DFT results

WNiP [Pnma] by DFT (r2SCAN) => formation energy -0.31 eV per atom
Gd<sub>2</sub>Cu<sub>2</sub>In [P4/mbm, #127] by DFT (r2SCAN) => volume 21.6 Å³ per atom
AgAuBe<sub>68</sub> [P-6, #174] by DFT (r2SCAN) => volume 8.3 Å³ per atom
PbGeTe2 [R3m] by r2SCAN+rVV10 => density 7.29 g/cm³, cohesive energy 3.27 eV/atom
Cr³⁺-doped Rb<sub>2</sub>NaAlF<sub>6</sub> by embedded-cluster CASCI(3,5) on r2SCAN orbitals => ²E level 1.969 eV, ⁴T2 absorption 1.752 eV, emission energy 1.419 eV
ThFe<sub>2</sub>GeSi [I4mm, #107] by DFT (r2SCAN) => density 8.66 g/cm³, cohesive energy 5.25 eV/atom, states at Fermi level 0.422 per eV per atom
solid solution of 15 mol% BP in BAs, Be-doped at a level of 10^19 cm⁻³, after growth at 800 °C with anion share 0.5 by VASP (PBEsol) (remark: in holes, at the solubility limit) => log10 of the doping limit per cm³ 19.55
SnS doped to 10^19.6 cm⁻³ with sodium and grown at 550 °C with the anion chemical potential a fraction 1 of the way from the anion-poor to the anion-rich limit by VASP (PBEsol) => log10 of the holes per cm³ 19.92, log10 of the compensating charge per cm³ 13.19, supersaturation -0.328 eV